Calculated properties

compound; space group; case; method; result
HfTiO4; P21/c; ion: Cu, by: interstitial, directions: 1; a search for hops corrected in HSE06 (with a learned potential, which alone relaxed some or all structures); migration barrier for interstitial Cu along the easiest path, by HSE06 1.54 eV
Pb₄ScNb₃O₁₃; R3m; -; HSE06; "calculated least direct gap 3.22 eV; calculated band gap with spin-orbit coupling 2.62 eV"